First-principles data

formula; space group; case; method; surface energy [J/m²]
HgGeSb2 (110); I-42d; slab thickness = 4.5 Å; GAM; 0.22
PbS (010); P2_1/m; slab thickness = 4.0 Å; SevenNet-0 (machine-learned potential); 0.17